C-type scandium(III) oxide, N–vacancy complex (N_O–Vac_Sc), C1-symmetric defect with net charge +4
functional: RPBE at r2SCAN's lattice
⟨d(N–O)⟩ over 2 O neighbors of the defect N: 1.250 Å

rutile SnO2 in P42/mnm, Al on Sn's site next to N on O's site, charge +4, C1 symmetry
functional: r2SCAN
remark: the defect has a further local mode, which wasn't calculated
⟨d(N–O)⟩ over 2 O neighbors of the defect N: 1.267 Å
⟨d(Al–O)⟩ over 3 O neighbors of the defect Al: 1.756 Å
total spin magnetic moment: 0 μB